Relaxed structures from a DFT study of interstitial B at the coincidence interface of C54 TiSi2(001) with N-terminated TiN(111)

They can include metastable forms and reference structures, such as a clean host or a free molecule. Learned potentials proposed many of the starting structures, and made any amorphous part.

A slab (N76Si80Ti97), relaxed in r2SCAN with the first 59 atoms held:
253
Lattice="11.873 4.1324 0 2.3153 12.3972 0 0 0 33.91" pbc="T T F"
Ti 6.746 12.921 12.448
Ti 1.578 0.713 12.522
Ti 6.043 2.951 12.542
Ti 7.681 5.336 12.515
Ti 4.798 5.538 12.549
Ti 12.162 7.48 12.549
Ti 9.275 7.725 12.517
Ti 6.421 7.929 12.505
Ti 3.5 8.15 12.505
Ti 7.993 10.312 12.549
Ti 5.175 10.5 12.481
Ti 3.167 3.127 12.57
Ti 10.599 5.1 12.567
Ti 1.856 5.755 12.616
Ti 10.864 10.109 12.579
Ti 2.295 10.737 12.608
Ti 12.488 12.507 12.615
Ti 9.603 12.75 12.583
Ti 11.27 15.127 12.567
N 4.554 2.164 13.589
N 1.678 2.338 13.645
N 10.671 6.753 13.614
N 7.794 7.007 13.595
N 2.052 7.411 13.627
N 6.182 4.607 13.705
N 6.521 9.55 13.667
N 10.901 11.841 13.749
N 5.36 12.186 13.702
N 9.073 4.479 13.825
N 9.327 9.389 13.814
N 3.772 9.729 13.78
N 8.017 12.063 13.768
N 2.46 12.357 13.805
N 9.78 14.42 13.758
N 12.162 9.112 13.855
N 12.675 14.261 13.866
N 3.288 4.793 14.218
N 4.884 7.175 14.187
Si 6.691 12.444 15.05
Si 4.202 8.616 15.145
Ti 4.228 11.303 15.128
Ti 9.151 11.1 15.164
Ti 4.386 2.995 15.349
Si 9.044 5.598 15.298
Si 4.327 5.831 15.348
Ti 6.818 7.095 15.321
Ti 11.35 15.359 15.311
Si 1.913 1.937 15.376
Si 6.701 4.378 15.406
Ti 11.506 7.205 15.37
Si 9.211 8.439 15.38
Si 6.61 9.917 15.395
Si 11.436 12.152 15.444
Si 13.279 13.705 15.445
Si 9.079 14.273 15.39
Si 11.72 4.642 15.452
Ti 1.909 7.104 15.523
Si 11.635 9.757 15.483
Si 2.072 4.324 15.581
N 0.057 0.026 6.519
N 4.558 2.206 6.512
N 1.672 2.425 6.52
N 9.057 4.37 6.523
N 6.173 4.59 6.523
N 3.288 4.813 6.53
N 10.67 6.77 6.522
N 7.788 6.981 6.512
N 4.9 7.196 6.518
N 2.019 7.417 6.543
N 12.283 9.168 6.538
N 9.408 9.379 6.518
N 6.522 9.592 6.503
N 3.632 9.807 6.517
N 11.026 11.769 6.539
N 8.145 11.99 6.509
N 5.254 12.208 6.5
N 12.634 14.158 6.536
N 9.763 14.379 6.526
Ti 3.053 1.476 7.331
Ti 12.047 5.822 7.35
Ti 9.166 6.039 7.343
Ti 6.284 6.261 7.342
Ti 7.902 8.651 7.332
Ti 5.017 8.867 7.333
Ti 9.516 11.044 7.348
Ti 6.636 11.263 7.318
Ti 3.754 11.476 7.332
Ti 8.251 13.658 7.337
Ti 7.55 3.651 7.351
Ti 4.666 3.869 7.351
Ti 1.787 4.086 7.361
Ti 3.4 6.478 7.363
Ti 10.783 8.431 7.354
Ti 2.137 9.083 7.37
Ti 12.395 10.826 7.383
Ti 11.133 13.433 7.368
Ti 12.748 15.825 7.356
N 1.559 0.751 8.874
N 6.064 2.924 8.876
N 3.172 3.153 8.881
N 10.56 5.099 8.886
N 7.686 5.311 8.88
N 4.787 5.532 8.894
N 1.904 5.752 8.906
N 12.167 7.501 8.886
N 9.288 7.712 8.881
N 6.401 7.917 8.867
N 3.519 8.138 8.886
N 10.9 10.106 8.91
N 8.028 10.32 8.868
N 5.136 10.539 8.857
N 2.256 10.748 8.89
N 12.513 12.495 8.912
N 9.646 12.714 8.892
N 6.759 12.938 8.865
N 11.266 15.103 8.9
Ti 4.56 2.232 10.019
Ti 1.671 2.424 10.043
Ti 9.066 4.371 10.035
Ti 10.677 6.762 10.037
Ti 7.778 6.968 10.024
Ti 4.897 7.191 10.023
Ti 9.405 9.376 10.031
Ti 6.517 9.589 10.017
Ti 3.638 9.8 10.036
Ti 8.146 11.988 10.008
Ti 5.249 12.2 9.986
Ti 9.764 14.391 10.037
Ti 6.175 4.595 10.07
Ti 3.294 4.816 10.069
Ti 2.022 7.402 10.095
Ti 12.289 9.165 10.065
Ti 11.026 11.773 10.091
Ti 2.378 12.409 10.059
Ti 12.651 14.152 10.068
N 6.644 11.252 11.228
N 3.058 1.486 11.259
N 7.57 3.651 11.299
N 4.665 3.881 11.309
N 1.794 4.09 11.321
N 12.067 5.813 11.29
N 9.186 6.041 11.294
N 6.272 6.252 11.291
N 3.397 6.466 11.327
N 10.784 8.451 11.298
N 7.893 8.651 11.267
N 5.026 8.847 11.256
N 2.135 9.08 11.327
N 9.499 11.059 11.323
N 3.772 11.46 11.295
N 11.129 13.45 11.332
N 8.259 13.67 11.264
N 12.772 15.82 11.328
N 12.388 10.829 11.353
Ti 3.097 9.147 17.378
Ti 7.899 9.147 17.428
Si 3.057 11.849 17.447
Si 7.867 11.902 17.392
Ti 5.549 13.339 17.374
Ti 10.287 5.037 17.473
Ti 5.53 5.076 17.514
Si 3.237 6.417 17.537
Si 5.501 7.807 17.504
Si 10.284 10.53 17.513
Si 5.509 10.637 17.45
Ti 10.246 13.3 17.461
Si 12.648 14.775 17.525
Si 0.858 2.352 17.583
Si 5.591 2.35 17.593
Si 3.192 3.656 17.578
Si 7.853 3.651 17.571
Si 7.986 6.448 17.572
Si 10.251 7.728 17.567
Ti 12.714 9.179 17.657
Si 12.585 11.854 17.695
Si 7.961 10.559 19.528
Si 5.46 11.931 19.533
Ti 0.785 0.871 19.599
Si 3.182 7.778 19.617
Ti 5.531 9.218 19.625
Ti 10.321 9.162 19.639
Si 3.182 10.555 19.603
Ti 7.862 13.278 19.634
Si 3.217 2.28 19.673
Si 0.821 3.577 19.709
Si 5.466 3.639 19.736
Si 10.195 3.67 19.678
Ti 3.191 5.045 19.66
Ti 7.888 5.055 19.744
Si 10.324 6.422 19.683
Si 5.551 6.512 19.692
Si 7.875 7.782 19.655
Si 10.274 11.893 19.651
Ti 12.618 13.356 19.672
Si 10.241 14.721 19.701
Si 12.755 10.598 19.775
Si 2.13 8.635 21.625
Ti 6.772 11.236 21.615
Si 4.292 12.549 21.643
Si 11.416 5.502 21.741
Si 11.556 8.572 21.702
Si 9.081 9.851 21.715
Si 1.998 5.426 21.827
Ti 9.108 7.103 21.841
Si 6.786 8.598 21.802
Si 4.346 9.971 21.817
Si 9.096 12.606 21.773
Si 6.526 13.754 21.762
Ti 13.79 15.34 21.789
Ti 1.96 2.843 21.925
Ti 6.681 3.005 21.934
Si 9.109 4.402 21.906
Si 4.361 4.606 21.901
Si 6.637 5.83 21.861
Ti 11.498 11.216 21.896
Si 11.405 14.011 21.864
Ti 4.327 7.227 21.955
Si 1.814 7.13 23.444
Si 4.31 2.853 23.528
Si 11.296 7.067 23.531
Si 7.013 10.042 23.833
Si 6.814 4.705 23.932
Si 9.047 8.627 23.893
Si 2.079 9.666 23.881
Ti 9.421 11.155 23.894
Ti 5.103 12.058 23.94
Si 9.213 13.715 23.885
Ti 6.741 7.336 24.048
Si 11.638 9.614 23.991
Si 9.055 5.725 24.069
Si 4.793 9.231 24.101
Si 11.587 12.777 24.055
Ti 11.331 15.397 24.064
Ti 2.883 4.909 24.226
Si 13.904 16.177 24.195
Si 1.98 2.499 24.516
Ti 3.233 7.777 25.394
Ti 5.938 3.021 25.495
Si 5.087 5.617 25.49
Si 7.525 12.707 25.452
Si 3.516 10.51 25.745
Si 1.086 0.713 25.838
Ti 12.009 7.872 25.815
Si 8.011 8.328 26.037
Ti 10.176 12.964 26.127
Ti 12.835 14.221 26.101
Ti 10.38 4.77 26.187
Ti 7.646 5.545 26.186
Si 10.84 10.237 26.249
Si 8.519 10.705 26.42
Si 12.607 11.791 26.422
Si 8.36 3.117 26.677
Si 9.781 7.04 26.809

A slab (BN76Si80Ti97), relaxed in r2SCAN with the first 59 atoms held:
254
Lattice="11.873 4.1324 0 2.3153 12.3972 0 0 0 33.91" pbc="T T F"
Ti 6.746 12.921 12.448
Ti 1.578 0.713 12.522
Ti 6.043 2.951 12.542
Ti 7.681 5.336 12.515
Ti 4.798 5.538 12.549
Ti 12.162 7.48 12.549
Ti 9.275 7.725 12.517
Ti 6.421 7.929 12.505
Ti 3.5 8.15 12.505
Ti 7.993 10.312 12.549
Ti 5.175 10.5 12.481
Ti 3.167 3.127 12.57
Ti 10.599 5.1 12.567
Ti 1.856 5.755 12.616
Ti 10.864 10.109 12.579
Ti 2.295 10.737 12.608
Ti 12.488 12.507 12.615
Ti 9.603 12.75 12.583
Ti 11.27 15.127 12.567
N 4.554 2.164 13.589
N 1.678 2.338 13.645
N 10.671 6.753 13.614
N 7.794 7.007 13.595
N 2.052 7.411 13.627
N 6.182 4.607 13.705
N 6.521 9.55 13.667
N 10.901 11.841 13.749
N 5.36 12.186 13.702
N 9.073 4.479 13.825
N 9.327 9.389 13.814
N 3.772 9.729 13.78
N 8.017 12.063 13.768
N 2.46 12.357 13.805
N 9.78 14.42 13.758
N 12.162 9.112 13.855
N 12.675 14.261 13.866
N 3.288 4.793 14.218
N 4.884 7.175 14.187
Si 6.691 12.444 15.05
Si 4.202 8.616 15.145
Ti 4.228 11.303 15.128
Ti 9.151 11.1 15.164
Ti 4.386 2.995 15.349
Si 9.044 5.598 15.298
Si 4.327 5.831 15.348
Ti 6.818 7.095 15.321
Ti 11.35 15.359 15.311
Si 1.913 1.937 15.376
Si 6.701 4.378 15.406
Ti 11.506 7.205 15.37
Si 9.211 8.439 15.38
Si 6.61 9.917 15.395
Si 11.436 12.152 15.444
Si 13.279 13.705 15.445
Si 9.079 14.273 15.39
Si 11.72 4.642 15.452
Ti 1.909 7.104 15.523
Si 11.635 9.757 15.483
Si 2.072 4.324 15.581
B 2.244 10.743 6.139
N 2.354 12.187 6.448
N 4.57 2.199 6.513
N 1.655 2.387 6.499
N 6.169 4.605 6.521
N 3.274 4.804 6.528
N 10.677 6.735 6.499
N 7.779 6.99 6.506
N 4.877 7.227 6.499
N 12.276 9.154 6.528
N 9.406 9.377 6.524
N 6.485 9.6 6.485
N 3.442 9.932 6.454
N 11.047 11.792 6.518
N 8.154 11.991 6.504
N 12.824 14.249 6.469
N 9.796 14.383 6.508
N 9.07 4.362 6.585
N 2.017 7.433 6.602
N 5.242 12.199 6.564
Ti 12.037 5.764 7.262
Ti 6.268 6.283 7.346
Ti 7.887 8.662 7.337
Ti 4.968 8.899 7.252
Ti 6.671 11.264 7.348
Ti 11.173 13.455 7.295
Ti 8.274 13.657 7.345
Ti 3.079 1.498 7.362
Ti 7.514 3.663 7.377
Ti 4.664 3.87 7.356
Ti 1.771 4.06 7.363
Ti 9.143 6.066 7.368
Ti 3.403 6.442 7.388
Ti 10.777 8.411 7.356
Ti 12.377 10.791 7.403
Ti 9.532 11.049 7.351
Ti 2.122 8.953 7.607
Ti 3.869 11.534 7.565
Ti 12.639 15.898 7.595
N 12.163 7.475 8.842
N 6.377 7.932 8.828
N 8.024 10.325 8.84
N 5.127 10.532 8.838
N 9.669 12.721 8.848
N 1.547 0.741 8.851
N 6.072 2.929 8.852
N 3.17 3.139 8.855
N 10.571 5.093 8.86
N 7.672 5.322 8.868
N 4.776 5.539 8.869
N 1.899 5.737 8.893
N 9.28 7.705 8.853
N 3.519 8.145 8.866
N 10.904 10.103 8.881
N 12.512 12.501 8.892
N 6.773 12.941 8.857
N 11.271 15.092 8.878
N 2.253 10.745 8.969
Ti 4.571 2.231 10.027
Ti 1.671 2.411 10.042
Ti 10.666 6.746 10.035
Ti 7.764 6.977 10.021
Ti 4.888 7.198 10.027
Ti 9.405 9.377 10.041
Ti 6.511 9.597 10.014
Ti 8.166 12 10.007
Ti 5.275 12.213 10.046
Ti 9.778 14.404 10.045
Ti 9.044 4.387 10.086
Ti 6.169 4.601 10.073
Ti 3.287 4.806 10.075
Ti 2.018 7.378 10.134
Ti 12.287 9.137 10.057
Ti 3.636 9.807 10.096
Ti 11.029 11.772 10.09
Ti 2.38 12.403 10.112
Ti 12.65 14.153 10.129
N 6.657 11.249 11.232
N 3.061 1.494 11.263
N 7.561 3.65 11.306
N 4.665 3.883 11.307
N 1.79 4.085 11.314
N 12.065 5.819 11.295
N 9.181 6.054 11.298
N 6.268 6.254 11.288
N 3.398 6.457 11.334
N 10.783 8.45 11.291
N 7.891 8.652 11.261
N 5.033 8.843 11.263
N 2.132 9.072 11.345
N 9.502 11.056 11.316
N 3.777 11.462 11.314
N 11.124 13.446 11.338
N 8.261 13.67 11.261
N 12.766 15.824 11.345
N 12.384 10.816 11.355
Ti 3.097 9.142 17.375
Ti 7.901 9.152 17.428
Si 3.058 11.847 17.444
Si 7.864 11.906 17.402
Ti 5.544 13.338 17.39
Ti 10.285 5.034 17.461
Ti 5.527 5.077 17.514
Si 3.235 6.417 17.536
Si 5.499 7.811 17.505
Si 10.285 10.533 17.512
Si 5.513 10.643 17.458
Ti 10.244 13.298 17.457
Si 12.647 14.77 17.521
Si 5.585 2.344 17.596
Si 0.863 2.352 17.588
Si 3.188 3.648 17.584
Si 7.851 3.644 17.567
Si 7.985 6.45 17.564
Si 10.255 7.731 17.559
Ti 12.715 9.176 17.662
Si 12.586 11.851 17.696
Si 7.964 10.561 19.541
Ti 0.792 0.863 19.602
Si 3.186 7.775 19.623
Si 7.88 7.785 19.637
Ti 5.539 9.217 19.632
Ti 10.323 9.165 19.632
Si 3.193 10.55 19.582
Si 5.464 11.927 19.56
Si 10.265 11.897 19.645
Ti 7.85 13.282 19.649
Si 3.21 2.284 19.717
Si 0.83 3.572 19.729
Si 5.449 3.635 19.728
Si 10.185 3.673 19.655
Ti 3.186 5.047 19.662
Ti 7.881 5.057 19.727
Si 10.333 6.42 19.652
Si 5.539 6.513 19.693
Ti 12.621 13.356 19.673
Si 10.228 14.717 19.696
Si 12.758 10.596 19.779
Si 2.142 8.648 21.628
Si 11.392 5.482 21.707
Si 11.559 8.603 21.697
Si 9.121 9.829 21.741
Ti 6.793 11.222 21.653
Si 4.276 12.536 21.676
Ti 13.773 15.335 21.742
Si 2.018 5.436 21.842
Si 6.638 5.844 21.841
Ti 9.11 7.097 21.792
Si 6.808 8.581 21.789
Si 4.354 9.985 21.812
Si 9.094 12.602 21.77
Si 6.516 13.739 21.818
Ti 6.661 3.018 21.922
Si 9.09 4.398 21.881
Si 4.357 4.588 21.902
Ti 11.497 11.249 21.886
Si 11.388 14.007 21.851
Ti 1.942 2.842 21.996
Ti 4.329 7.231 21.994
Si 11.293 7.049 23.477
Si 1.825 7.166 23.453
Si 4.276 2.856 23.563
Si 6.796 4.723 23.901
Si 9.181 8.556 23.882
Si 11.738 9.713 23.943
Si 1.977 9.76 23.853
Si 7.12 9.98 23.89
Ti 9.414 11.181 23.903
Ti 5.246 12.079 23.933
Si 9.198 13.748 23.86
Si 9.037 5.724 24.034
Ti 6.799 7.334 24.028
Ti 11.313 15.391 24.041
Si 4.88 9.215 24.063
Si 11.569 12.786 24.077
Si 13.841 16.308 24.084
Ti 2.846 4.915 24.254
Si 1.556 2.695 24.663
Ti 3.231 7.841 25.393
Si 7.489 12.856 25.435
Ti 5.934 3.074 25.486
Si 5.066 5.684 25.454
Si 3.57 10.438 25.637
Si 1.102 0.507 25.82
Ti 11.046 8.149 25.788
Ti 10.347 4.886 26.138
Si 8.292 8.258 26.093
Ti 10.13 13.073 26.133
Ti 12.857 14.377 26.113
Ti 7.61 5.578 26.159
Si 10.782 10.548 26.339
Si 8.422 10.789 26.361
Si 12.645 11.966 26.424
Si 8.353 3.182 26.648
Si 9.561 6.86 27.413

A slab (BN76Si80Ti97), relaxed in r2SCAN with the first 59 atoms held:
254
Lattice="11.873 4.1324 0 2.3153 12.3972 0 0 0 33.91" pbc="T T F"
Ti 6.746 12.921 12.448
Ti 1.578 0.713 12.522
Ti 6.043 2.951 12.542
Ti 7.681 5.336 12.515
Ti 4.798 5.538 12.549
Ti 12.162 7.48 12.549
Ti 9.275 7.725 12.517
Ti 6.421 7.929 12.505
Ti 3.5 8.15 12.505
Ti 7.993 10.312 12.549
Ti 5.175 10.5 12.481
Ti 3.167 3.127 12.57
Ti 10.599 5.1 12.567
Ti 1.856 5.755 12.616
Ti 10.864 10.109 12.579
Ti 2.295 10.737 12.608
Ti 12.488 12.507 12.615
Ti 9.603 12.75 12.583
Ti 11.27 15.127 12.567
N 4.554 2.164 13.589
N 1.678 2.338 13.645
N 10.671 6.753 13.614
N 7.794 7.007 13.595
N 2.052 7.411 13.627
N 6.182 4.607 13.705
N 6.521 9.55 13.667
N 10.901 11.841 13.749
N 5.36 12.186 13.702
N 9.073 4.479 13.825
N 9.327 9.389 13.814
N 3.772 9.729 13.78
N 8.017 12.063 13.768
N 2.46 12.357 13.805
N 9.78 14.42 13.758
N 12.162 9.112 13.855
N 12.675 14.261 13.866
N 3.288 4.793 14.218
N 4.884 7.175 14.187
Si 6.691 12.444 15.05
Si 4.202 8.616 15.145
Ti 4.228 11.303 15.128
Ti 9.151 11.1 15.164
Ti 4.386 2.995 15.349
Si 9.044 5.598 15.298
Si 4.327 5.831 15.348
Ti 6.818 7.095 15.321
Ti 11.35 15.359 15.311
Si 1.913 1.937 15.376
Si 6.701 4.378 15.406
Ti 11.506 7.205 15.37
Si 9.211 8.439 15.38
Si 6.61 9.917 15.395
Si 11.436 12.152 15.444
Si 13.279 13.705 15.445
Si 9.079 14.273 15.39
Si 11.72 4.642 15.452
Ti 1.909 7.104 15.523
Si 11.635 9.757 15.483
Si 2.072 4.324 15.581
B 1.549 0.756 6.131
N 5.062 12.339 6.441
N 0.253 0.125 6.454
N 1.656 2.196 6.451
N 9.091 4.377 6.503
N 6.186 4.586 6.522
N 3.272 4.779 6.509
N 7.785 6.999 6.512
N 4.888 7.188 6.517
N 2.014 7.405 6.534
N 12.289 9.136 6.515
N 9.399 9.389 6.514
N 6.498 9.625 6.488
N 11.023 11.769 6.544
N 8.107 11.999 6.492
N 12.657 14.182 6.515
N 9.773 14.382 6.52
N 4.546 2.197 6.575
N 10.683 6.764 6.584
N 3.63 9.821 6.576
Ti 6.584 11.299 7.24
Ti 1.779 4.032 7.276
Ti 6.283 6.263 7.348
Ti 7.888 8.676 7.34
Ti 12.792 15.848 7.277
Ti 7.574 3.651 7.357
Ti 4.693 3.894 7.377
Ti 9.132 6.053 7.369
Ti 3.385 6.455 7.367
Ti 10.761 8.462 7.38
Ti 5.021 8.833 7.361
Ti 2.118 9.048 7.394
Ti 12.389 10.809 7.385
Ti 9.5 11.058 7.352
Ti 11.149 13.44 7.37
Ti 8.287 13.662 7.367
Ti 3.169 1.539 7.574
Ti 11.939 5.898 7.591
Ti 3.737 11.345 7.568
N 6.389 7.924 8.844
N 8.007 10.335 8.831
N 5.137 10.551 8.839
N 6.75 12.933 8.847
N 6.078 2.93 8.865
N 3.161 3.147 8.856
N 10.567 5.09 8.865
N 7.695 5.318 8.856
N 4.786 5.522 8.869
N 1.902 5.727 8.863
N 12.176 7.496 8.86
N 9.275 7.722 8.872
N 3.513 8.122 8.874
N 10.895 10.101 8.881
N 2.256 10.758 8.865
N 12.519 12.492 8.882
N 9.642 12.72 8.864
N 11.288 15.112 8.856
N 1.558 0.751 8.957
Ti 9.08 4.383 10.04
Ti 7.772 6.975 10.032
Ti 4.89 7.184 10.032
Ti 9.39 9.389 10.031
Ti 6.503 9.597 10.017
Ti 8.142 11.995 10.013
Ti 9.787 14.402 10.035
Ti 4.589 2.246 10.069
Ti 1.67 2.423 10.1
Ti 6.183 4.594 10.073
Ti 3.291 4.801 10.066
Ti 10.653 6.78 10.085
Ti 2.021 7.383 10.086
Ti 12.283 9.149 10.063
Ti 3.632 9.779 10.083
Ti 11.024 11.773 10.097
Ti 5.246 12.203 10.053
Ti 2.384 12.407 10.114
Ti 12.657 14.153 10.069
N 6.65 11.248 11.236
N 3.064 1.492 11.277
N 7.574 3.651 11.296
N 4.669 3.891 11.316
N 1.792 4.095 11.326
N 12.06 5.818 11.308
N 9.178 6.042 11.301
N 6.273 6.253 11.289
N 3.395 6.461 11.324
N 10.778 8.463 11.301
N 7.887 8.654 11.265
N 5.03 8.837 11.263
N 2.128 9.068 11.33
N 12.388 10.827 11.347
N 9.499 11.06 11.316
N 3.769 11.451 11.314
N 11.132 13.45 11.325
N 8.271 13.672 11.266
N 12.767 15.816 11.334
Ti 3.096 9.143 17.374
Ti 7.9 9.152 17.428
Si 3.058 11.847 17.444
Si 7.863 11.906 17.403
Ti 5.544 13.339 17.391
Ti 10.284 5.034 17.461
Ti 5.527 5.077 17.514
Si 3.235 6.416 17.536
Si 5.498 7.811 17.504
Si 10.285 10.533 17.512
Si 5.513 10.644 17.457
Ti 10.243 13.298 17.457
Si 12.647 14.77 17.521
Si 5.585 2.344 17.596
Si 0.863 2.352 17.589
Si 3.188 3.649 17.584
Si 7.85 3.643 17.567
Si 7.985 6.45 17.563
Si 10.255 7.732 17.559
Ti 12.715 9.176 17.662
Si 12.585 11.852 17.696
Si 7.965 10.561 19.541
Ti 0.792 0.863 19.602
Si 3.186 7.775 19.622
Si 7.879 7.785 19.637
Ti 5.538 9.218 19.631
Ti 10.323 9.165 19.633
Si 3.193 10.55 19.581
Si 5.464 11.928 19.56
Si 10.265 11.897 19.645
Ti 7.85 13.282 19.65
Si 3.21 2.284 19.718
Si 0.83 3.573 19.729
Si 5.449 3.636 19.728
Si 10.184 3.673 19.654
Ti 3.186 5.047 19.663
Ti 7.881 5.058 19.726
Si 10.333 6.421 19.651
Si 5.538 6.513 19.692
Ti 12.62 13.356 19.673
Si 10.227 14.717 19.696
Si 12.759 10.597 19.778
Si 2.142 8.649 21.627
Si 11.392 5.483 21.708
Si 11.558 8.604 21.697
Si 9.122 9.83 21.742
Ti 6.794 11.223 21.653
Si 4.277 12.537 21.676
Ti 13.773 15.337 21.741
Si 2.017 5.438 21.842
Si 6.638 5.844 21.84
Ti 9.11 7.098 21.791
Si 6.808 8.582 21.789
Si 4.354 9.986 21.81
Si 9.094 12.601 21.772
Si 6.516 13.74 21.819
Ti 6.661 3.018 21.923
Si 9.09 4.399 21.879
Si 4.356 4.589 21.903
Ti 11.498 11.25 21.886
Si 11.389 14.008 21.851
Ti 1.941 2.843 21.998
Ti 4.329 7.232 21.993
Si 11.292 7.05 23.479
Si 1.827 7.169 23.453
Si 4.274 2.857 23.564
Si 6.795 4.723 23.9
Si 9.179 8.556 23.882
Si 11.744 9.712 23.941
Si 1.978 9.763 23.852
Si 7.122 9.983 23.891
Ti 9.418 11.18 23.904
Ti 5.246 12.081 23.932
Si 9.2 13.747 23.861
Si 9.035 5.725 24.032
Ti 6.798 7.335 24.027
Ti 11.314 15.392 24.041
Si 4.882 9.218 24.061
Si 11.572 12.787 24.077
Si 13.841 16.312 24.081
Ti 2.847 4.917 24.254
Si 1.555 2.7 24.666
Ti 3.235 7.843 25.391
Si 7.492 12.856 25.436
Ti 5.936 3.074 25.485
Si 5.066 5.685 25.454
Si 3.572 10.44 25.636
Si 1.102 0.51 25.819
Ti 11.04 8.156 25.788
Ti 10.347 4.891 26.133
Si 8.29 8.26 26.093
Ti 10.134 13.076 26.133
Ti 12.859 14.381 26.111
Ti 7.611 5.579 26.157
Si 10.785 10.554 26.344
Si 8.423 10.788 26.362
Si 12.649 11.97 26.426
Si 8.355 3.185 26.647
Si 9.561 6.862 27.413
